First-principles data

With DFT-PBEsol, we obtain for a (010)-oriented Ga3In2P2As3 surface [Imm2, no. 44] (8.1 Å thick) a γ_surf of 0.67 J/m2. Calculations on a (010)-oriented NbTaAsP surface [Imm2, no. 44] (6.8 Å thick) with MACE-MPA-0 (machine-learned potential) yield a γ_surf of 2.10 J/m2. Calculations on a (10-10)-oriented AgLi surface [P63/mmc, no. 194] (7.6 Å thick) with DFT-PBEsol (remark: doubtful: it includes the strain energy of another functional's geometry) yield a γ_surf of 0.78 J/m2. With PW91, we obtain for a (110)-oriented AlInN2 surface [I-42d, no. 122] (10.0 Å thick) (remark: doubtful: it includes the strain energy of another functional's geometry) a γ_surf of 1.77 J/m2.